First-principles data

* (001)-oriented polar orthorhombic Hf$_{0.5}$Zr$_{0.5}$O$_2$ (space group Pca2_1) between short-circuited (110)-oriented tungsten electrodes, single-domain ordered alloy film of 8 cation planes at a biaxial strain of -1%, atomically sharp contacts to bcc tungsten strained to match it, polarization with respect to the cubic fluorite phase: r2SCAN+rVV10 (remark: this method missed its lab check; includes any change in the interface's bonding) electron barrier with polarization pointing away from the electrode minus that with it pointing toward the electrode -0.22 eV, ferroelectric modulation of the electron barrier height after scaling to a thick film (polarisation away from minus towards the electrode) -0.21 eV, effective screening length λ -0.016 angstrom
* gas-phase dissociative ionization e⁻ + Si(OH)(OtBu)2 → Si(OH)(OtBu)⁺ + OtBu + 2 e⁻: PBE0-D3(BJ)//ωB97X-D3(BJ) (remark: not checked against measurements) thermochemical reaction threshold ΔE(0 K) 11.18 eV
* surface reaction NH$_3$* + Cl* → NH$_2$* + HCl* on the Al-terminated Al$_3$Ta(110) surface: rev-vdW-DF2 (remark: this method missed its lab check; a lower minimum lies just before the saddle) E$_{TS}$ − E$_{IS}$, with the reactants adsorbed separately as the initial state 1.35 eV
* amorphous InGaZnO4 of low density (5.53 g/cm³), O atom (bonded to 2 In and 1 Ga; 2.97 Å from the defect) at an O vacancy holding one H (charge +1; as H on metal; the missing O was bonded to 2 In and 1 Ga; nearest metals In at 2.1 Å, In at 2.2 Å, Ga at 2.9 Å, Zn at 3.8 Å and Zn at 4.1 Å): r2SCAN (remark: such values missed their lab check; a learned potential made the glass) C_Q(¹⁷O) 4.92 MHz, asymmetry η$_Q$ of the quadrupole coupling tensor 0.42